First-principles data

a free-standing (101) film of 6 cation layers cut from anatase (I41/amd) TiO2, 2×1 cell, bare, doped with 1 Si for Ti per 39 Å² cell, dopants in the outermost cation layer | one-shot HSE06 on r²SCAN+rVV10 orbitals and geometries (remark: not checked against measurements) | solution energy (taking up α-cristobalite and giving off rutile TiO2) 1.249 eV per Si
a free-standing (101) film of 6 cation layers cut from tetragonal (P42/nmc) ZrO2, indexed on a 3.6 × 3.6 × 5.2 Å cell, 1×2 cell, bare, doped with 1 Si for Zr per 91 Å² cell, dopants in the outermost cation layer | one-shot HSE06 on r²SCAN+rVV10 orbitals and geometries (remark: not checked against measurements) | reaction energy for Si doping from alpha-cristobalite, expelling monoclinic-phase ZrO₂ 0.749 eV per Si